Calculated properties

With r2SCAN, we obtain for monoclinic Al13V (C2/m, monoclinic) a ΔHf of 0.0 eV atom⁻¹.
Calculations on Sc3NiRh2In3 (P-62m) with r2SCAN yield a ΔHf of -0.7 eV atom⁻¹.
With r2SCAN, we obtain for tetragonal Ga2Mn5V (I4/mmm, tetragonal) a ΔHf of -0.2 eV atom⁻¹.
With r2SCAN, we obtain for cubic Laves phase terbium dialuminide a ΔHf of -0.6 eV atom⁻¹.
With r2SCAN, we obtain for orthorhombic Sn4NaKCs2 (Cmcm, orthorhombic) a ΔHf of -0.4 eV atom⁻¹.
Calculations on trigonal Mo2GaRbO8 (P-3m1, trigonal) with r2SCAN yield a ΔHf of -2.2 eV atom⁻¹.
Calculations on triclinic ReAcSr2O6 (P-1, triclinic) with r2SCAN yield a ΔHf of -2.7 eV atom⁻¹.
Calculations on Cd2PdBr8 (C2/m) with r2SCAN+rVV10 yield a ΔHf of -0.6 eV atom⁻¹.
Calculations on tetragonal GaBeAcO4 (I-4, tetragonal) with r2SCAN yield a ΔHf of -2.9 eV atom⁻¹.
Calculations on orthorhombic Al3CoZr (Pnma, orthorhombic) with r2SCAN yield a ΔHf of -0.5 eV atom⁻¹.
Calculations on orthorhombic SnRu4Hf3 (Pmmm, orthorhombic) with r2SCAN yield a ΔHf of -0.7 eV atom⁻¹.
Calculations on Sc9Mg5Ni4 (P4/mmm) with r2SCAN yield a ΔHf of -0.3 eV atom⁻¹.
Calculations on tetragonal AlMoNb14 (P4/mmm, tetragonal) with r2SCAN yield a ΔHf of -0.1 eV atom⁻¹.
With r2SCAN, we obtain for hexagonal In3IrCa3Ge2 (P-62m, hexagonal) a ΔHf of -0.6 eV atom⁻¹.
Calculations on cubic AgPtSc4 (F-43m, cubic) with r2SCAN yield a ΔHf of -0.6 eV atom⁻¹.
With r2SCAN, we obtain for orthorhombic PdBa (Pnma, orthorhombic) a ΔHf of -0.6 eV atom⁻¹.
With r2SCAN, we obtain for monoclinic Pt3PdCo4 (C2/m, monoclinic) a ΔHf of -0.1 eV atom⁻¹.
With r2SCAN+U, we obtain for Sr3TiMoO7 (Imm2) a ΔHf of -3.1 eV atom⁻¹.
With r2SCAN, we obtain for tetragonal Sn3Pd12W (P4/mmm, tetragonal) a ΔHf of -0.4 eV atom⁻¹.
With r2SCAN, we obtain for hexagonal ZrHfCSb (P-6m2, hexagonal) a ΔHf of -0.9 eV atom⁻¹.
With r2SCAN, we obtain for tetragonal Au3TiMg2 (P4/mmm, tetragonal) a ΔHf of -0.5 eV atom⁻¹.
With r2SCAN+U, we obtain for triclinic Li2FeInP4O14 (P1, triclinic) a ΔHf of -2.4 eV atom⁻¹.
With r2SCAN, we obtain for SmZnSn (P63/mmc) a ΔHf of -0.7 eV atom⁻¹.
With r2SCAN, we obtain for La3MgIn (C2/m) a ΔHf of -0.3 eV atom⁻¹.
With r2SCAN+U, we obtain for Na3LiPu2O6 (C2/m) a ΔHf of -2.6 eV atom⁻¹.
Calculations on BaGd2Mn2O7 (P42/mnm) with r2SCAN+U yield a ΔHf of -3.0 eV atom⁻¹.
Calculations on rhombohedral LaNa2CsCl6 (R3, rhombohedral) with r2SCAN+rVV10 yield a ΔHf of -2.4 eV atom⁻¹.
Calculations on tetragonal NpAcBaN4 (I4mm, tetragonal) with r2SCAN yield a ΔHf of -1.2 eV atom⁻¹.
Calculations on rhombohedral Ac3Na4SbS8 (R-3m, rhombohedral) with r2SCAN+rVV10 yield a ΔHf of -1.8 eV atom⁻¹.
With r2SCAN, we obtain for tetragonal Ga2Ta5Ge (I4/mcm, tetragonal) a ΔHf of -0.3 eV atom⁻¹.
With r2SCAN, we obtain for Mg14GaSi (P-6m2) a ΔHf of 0.0 eV atom⁻¹.
With r2SCAN, we obtain for La2Cu4Ge3As (P4mm) a ΔHf of -0.6 eV atom⁻¹.